Simulation summary

formula  symmetry  system  method  remark  result
HfZr2O6  C2  +1.2% uniaxial strain along [100]  PBE  -  strain energy 0.450 meV/atom; axial stress under uniaxial loading (tensile positive) 0.496 GPa
MgZnO2  P3m1  -2.25% uniaxial strain along [11-20], other dimensions held  PET-OMAD-S (machine-learned potential)  -  strain energy 3.698 meV/atom; axial stress under uniaxial loading (tensile positive) -4.509 GPa
Al1 N4 Sc2 Y1  I-4m2, No. 119  [100] axis strained uniaxially by -0.75%  PBE  -  strain energy 0.640 meV/atom; axial stress under uniaxial loading (tensile positive) -2.219 GPa
LiNO3 (lithium nitrate)  R-3c, No. 167  under uniaxial strain of +1% in the [11-20] direction, other dimensions fixed  PBEsol  -  strain energy 0.046 meV/atom; axial stress under uniaxial loading (tensile positive) 0.995 GPa
Ge3 Ni2 Pd2 Si1  Pm, No. 6  +2% (001) biaxial strain, out-of-plane dimension fixed  MACE-MPA-0 (machine-learned potential)  -  strain energy 9.494 meV/atom; mean in-plane stress σ∥ (positive = tensile) 4.943 GPa
Bi1 Nb1 Te4  Imma, No. 74  (010)-plane biaxial strain: +0.5%  optB88-vdW  -  strain energy 0.225 meV/atom; mean in-plane stress σ∥ (positive = tensile) 0.208 GPa
As3 B1 Ga2  P3m1, No. 156  +2% (0001) biaxial strain, out-of-plane dimension fixed  MACE-MPA-0 (machine-learned potential)  -  strain energy 8.527 meV/atom; mean in-plane stress σ∥ (positive = tensile) 3.206 GPa
In2Ga2AlSb5  R3m  +1.5% biaxial strain in the (0001) plane  r2SCAN  -  strain energy 4.561 meV/atom; mean in-plane stress σ∥ (positive = tensile) 1.492 GPa
Ni1 Pt1 Si2  Pmc2_1, No. 26  -2.25% (001) biaxial strain, out-of-plane dimension fixed  PET-OMat-S (machine-learned potential)  -  strain energy 17.13 meV/atom; mean in-plane stress σ∥ (positive = tensile) -9.474 GPa
face-centered cubic platinum  -  (111)-plane biaxial strain: +2.4%  PBE  doubtful: it includes the strain energy of another functional's geometry  strain energy -9.109 meV/atom
Al1 Cu1  P-6m2, No. 187  under uniaxial strain of +2% in the [1-100] direction, other dimensions fixed  EAM (force field)  -  strain energy 3.413 meV/atom; axial stress under uniaxial loading (tensile positive) 4.027 GPa
ZnSnO3 (zinc metastannate)  R3m, No. 160  (0001)-plane biaxial strain: +1.2%  rev-vdW-DF2  -  strain energy 1.792 meV/atom; mean in-plane stress σ∥ (positive = tensile) 2.162 GPa
Y2Zr2O7  Fd-3m  -2.4% biaxial strain in the (001) plane, other dimensions held  r2SCAN  -  strain energy 21.01 meV/atom; mean in-plane stress σ∥ (positive = tensile) -11.28 GPa
B2NP  Cm  -2.4% uniaxial strain along [001]  r²SCAN+rVV10  -  strain energy 7.949 meV/atom; axial stress under uniaxial loading (tensile positive) -10.29 GPa
Co1 Cu2 Ni1  P3m1, No. 156  (0001)-plane biaxial strain: -1.6%  EAM (force field)  -  strain energy 6.482 meV/atom; mean in-plane stress σ∥ (positive = tensile) -5.895 GPa
S1 Se3 Zr2  -  freestanding sheet, -1.5% in-plane biaxial strain  PBEsol  -  strain energy 5.003 meV/atom; avg. in-plane σ2D (tension > 0) -1.341 N/m
Fe (iron)  I4/mmm, No. 139  under uniaxial strain of +2.4% in the [001] direction, other dimensions fixed  MACE-MPA-0 (machine-learned potential)  doubtful  strain energy 1.490 meV/atom; axial stress under uniaxial loading (tensile positive) 1.836 GPa
Al5 Cu3 Mn3 Zn1  P4mm, No. 99  [100] axis strained uniaxially by +1.6%  PET-OMat-S (machine-learned potential)  -  strain energy 1.355 meV/atom; axial stress under uniaxial loading (tensile positive) 2.004 GPa
CrO (chromium(II) oxide)  P4_2/mmc, No. 131  (001)-plane biaxial strain: +1.6%  CHGNet 0.3.0 (machine-learned potential)  -  strain energy 2.296 meV/atom; mean in-plane stress σ∥ (positive = tensile) 1.775 GPa
Bi1 Na6 Sb1  P-6m2, No. 187  under uniaxial strain of +1% in the [1-100] direction, other dimensions fixed  LDA  -  strain energy 0.393 meV/atom; axial stress under uniaxial loading (tensile positive) 0.419 GPa
AuCuSn8  C222  +2% uniaxial strain along [100]  MACE-MPA-0 (machine-learned potential)  -  strain energy 1.169 meV/atom; axial stress under uniaxial loading (tensile positive) 0.735 GPa
wurtzite CuCl  P63mc  +1% biaxial strain in the (0001) plane, other dimensions held  PBE  -  strain energy 0.848 meV/atom; mean in-plane stress σ∥ (positive = tensile) 0.981 GPa
O8 Ru3 Ti1  C2/m, No. 12  [001] axis strained uniaxially by -1%  GFN1-xTB (tight binding)  -  strain energy 0.010 meV/atom; axial stress under uniaxial loading (tensile positive) -1.199 GPa
Sb2 Se2 Te1  R-3m, No. 166  (0001)-plane biaxial strain: +1%  PBE+D3  -  strain energy 1.637 meV/atom; mean in-plane stress σ∥ (positive = tensile) 0.750 GPa